First-principles data

| compound | case | method | remark | result |
|---|---|---|---|---|
| hafnium at the Σ5 (210)[001] symmetric tilt grain boundary in fcc rhodium | solute coverage of one atom per 0.81 nm² | r²SCAN | only its sign was checked against measurements; the host has moments that may be an artifact | change in Griffith work of interfacial separation per solute atom (Rice-Wang, negative if embrittling), solute at the energetically preferred site on either fracture surface 0.13 eV; ΔW_sep per unit area with the solute on its preferred fracture surface, at the most stable site 0.03 J/m^2 |
| Sn substituting for Si at the coincidence interface of Si-terminated CoSi2(111) with Ru(0001) | one solute atom per 0.86 nm², matched at 7:13 surface cells, rotated by 5.2°, Ru strained by 2% and 2% | RPBE | the same calculation in r2SCAN missed its lab check; an idealized interface, with no sites tried inside the Ru; the conductor would break within itself first | change in Griffith work of interfacial separation per solute atom (Rice-Wang, negative if embrittling), solute on the CoSi2 fracture surface -1.21 eV |
| Cl solute at the coincidence interface between Ru(0001) and Ti(0001) | 1 solute per 1.01 nm², 16:13 surface unit cell match, twist angle 13.9°, Ti strain 2.2% and 2.2% | r²SCAN | this method missed its lab check; an idealized interface, with no sites tried inside the Ti; a lower structure may exist; a lower, rearranged form isn't counted; the conductor would break within itself first | change in Griffith work of interfacial separation per solute atom (Rice-Wang, negative if embrittling), solute on the titanium fracture surface -5.77 eV; change in work of separation per area for cleavage that leaves the solute on titanium -0.91 J/m^2 |
| Ag segregated to the coincidence interface between Mo(110) and N-terminated wurtzite AlN(000-1) | 1 solute per 0.84 nm², 6:5 surface unit cell match, twist angle 19.5°, AlN strain 1.4% and -0.6% | RPBE | the same calculation in r2SCAN missed its lab check; an idealized interface, with no sites tried inside the AlN; includes a transfer of charge that parted faces wouldn't have | change in Griffith work of interfacial separation per solute atom (Rice-Wang, negative if embrittling), solute on the AlN fracture surface -1.11 eV |
| interfacial Nb in the Cu(111)/N-TaN(0001) coincidence interface (N-terminated TaN, WC structure type) | 1 solute per 0.66 nm², 4:3 surface unit cell match, twist angle 30°, TaN strain -0.6% and -0.6% | RPBE | the same calculation in r2SCAN missed its lab check; an idealized interface, with no sites tried inside the TaN; may depend strongly on the coverage; the two sides sheared, so it depends on the coverage; the fracture surfaces are metastable | change in Griffith work of interfacial separation per solute atom (Rice-Wang, negative if embrittling), solute on the copper fracture surface 2.95 eV |
| N in fcc Au at the Σ = 11 symmetric tilt boundary, GB plane (113), rotation axis [1-10] | solute coverage of one atom per 0.71 nm² | r²SCAN | only its sign was checked against measurements | change in Griffith work of interfacial separation per solute atom (Rice-Wang, negative if embrittling), solute at the energetically preferred site on either fracture surface -0.77 eV; ΔW_sep per unit area with the solute on its preferred fracture surface, at the most stable site -0.17 J/m^2 |
| ruthenium substituted on a Ti site at the CSL interface between C54-type TiSi2(001) and bilayer graphene | 1 solute per 0.59 nm², 1:4 surface-cell match, 0.1° rotation, graphene strained -2.8% and -3.4%, a < b < c setting | r²SCAN+rVV10 | the same calculation in r2SCAN missed its lab check; an idealized interface, with no sites tried inside the graphene; the fracture surfaces are metastable | change in Griffith work of interfacial separation per solute atom (Rice-Wang, negative if embrittling), solute on the TiSi2 fracture surface -0.17 eV; ΔW_sep/A, solute on the TiSi2 fracture surface -0.05 J/m^2 |
| Co substituting for Ni at the coincidence interface of NiAl(110) with O-terminated α-quartz SiO2(0001) | one solute atom per 1.74 nm², matched at 15:8 surface cells, rotated by 30°, SiO2 strained by 2.9% and 0.8% | r²SCAN | this method missed its lab check; an idealized interface, with no sites tried inside the SiO2; the partner has distorted; the conductor would break within itself first; the fracture surfaces are metastable; the bare oxygen-rich face may have a lower form | change in Griffith work of interfacial separation per solute atom (Rice-Wang, negative if embrittling), solute on the NiAl fracture surface 0.13 eV; ΔW_sep/A, solute on the NiAl fracture surface 0.01 J/m^2 |
| Ag-doped Σ5 (210)[001] symmetric tilt grain boundary of bcc W | solute coverage of one atom per 0.90 nm² | r²SCAN | only its sign was checked against measurements | change in ideal work of separation per segregant atom, Rice-Wang thermodynamic model, segregant remaining at its as-fractured site (negative if embrittling) -0.43 eV; ΔW_sep per unit area, no solute redistribution after cleavage -0.08 J/m^2 |
| Al substituting for Mo at the coincidence interface of tetragonal MoSi2(110) with Si-terminated 3C-SiC(111) | 1 solute per 0.71 nm², 4:9 surface unit cell match, twist angle 0.1°, SiC strain -2% and -2.3% | r²SCAN | this method missed its lab check; an idealized interface, with no sites tried inside the SiC; includes a transfer of charge that parted faces wouldn't have | change in Griffith work of interfacial separation per solute atom (Rice-Wang, negative if embrittling), solute on the SiC fracture surface -1.03 eV; ΔW_sep/A, solute on the SiC fracture surface -0.23 J/m^2 |
| C substituting for Si at the coincidence interface of C54 TiSi2(001) with Si-terminated 3C-SiC(111) | one solute atom per 0.59 nm², matched at 3:7 surface cells, rotated by 10.7°, SiC strained by 1.6% and 1%, with a the shortest axis and c the longest | r²SCAN | this method missed its lab check; an idealized interface, with no sites tried inside the SiC; includes a transfer of charge that parted faces wouldn't have | change in Griffith work of interfacial separation per solute atom (Rice-Wang, negative if embrittling), solute on the SiC fracture surface 1.36 eV; ΔW_sep/A, solute on the SiC fracture surface 0.37 J/m^2 |
| Co substituting for Si at the Σ11 (113)[1-10] symmetric tilt grain boundary in fluorite NiSi2 | one solute atom per 0.72 nm² | PBEsol | not checked against measurements; the cut leaves faces that lie above the crystal's plain ones | change in ideal work of separation per segregant atom, Rice-Wang thermodynamic model, segregant remaining at its as-fractured site (negative if embrittling) 1.45 eV |
| substitutional Ru (for Al) at the NiAl/wurtzite-AlN (110)/(000-1) coincidence interface, AlN N-terminated | 1 solute per 0.93 nm², 8:11 surface unit cell match, twist angle 12.4°, AlN strain 3.7% and -2.7% | RPBE | the same calculation in r2SCAN missed its lab check; an idealized interface, with no sites tried inside the AlN; the conductor would break within itself first | change in Griffith work of interfacial separation per solute atom (Rice-Wang, negative if embrittling), solute on the NiAl fracture surface 0.09 eV |
| C substituting for Si at the coincidence interface of C54 TiSi2(001) with Ti-terminated TiN(111) | one solute atom per 1.38 nm², matched at 7:19 surface cells, rotated by 4.2°, TiN strained by -3.1% and -3.6%, with a the shortest axis and c the longest | RPBE | the same calculation in r2SCAN missed its lab check; an idealized interface, with no sites tried inside the TiN; the host has moments that may be an artifact; the interface was relaxed in a higher electronic state; the fracture surfaces are metastable; the conductor would break within itself first | change in Griffith work of interfacial separation per solute atom (Rice-Wang, negative if embrittling), solute on the TiSi2 fracture surface -0.87 eV |
| tetragonal-phase MoSi2(110) / TiN(111) (N-terminated) coincidence interface containing interstitial F | 1 solute per 0.71 nm², 4:9 surface unit cell match, twist angle 0.1°, TiN strain 0.9% and 0.6% | r²SCAN | this method missed its lab check; an idealized interface, with no sites tried inside the TiN; the fracture surfaces are metastable | change in Griffith work of interfacial separation per solute atom (Rice-Wang, negative if embrittling), solute on the MoSi2 fracture surface -2.08 eV; ΔW_sep/A, solute on the MoSi2 fracture surface -0.47 J/m^2 |
| Ge-doped (11-24)[1-100] symmetric tilt GB in hcp Ru | solute coverage of one atom per 0.65 nm² | r²SCAN | only its sign was checked against measurements; the host has moments that may be an artifact | change in Griffith work of interfacial separation per solute atom (Rice-Wang, negative if embrittling), solute at the energetically preferred site on either fracture surface -1.57 eV; ΔW_sep per unit area with the solute on its preferred fracture surface, at the most stable site -0.39 J/m^2 |